| crystal | case | method | net unpaired spin inside the atomic Voronoi polyhedron [electrons] |
|---|---|---|---|
| Si | Au on a lattice site neighboring interstitial H, charge +1, spin 1/2, about C1 symmetry, nucleus: Si with 3 Si at 2.33 to 2.36 Å and 1 Au at 2.49 Å, with the most spin | r2SCAN on HSE06 geometries | 0.234 |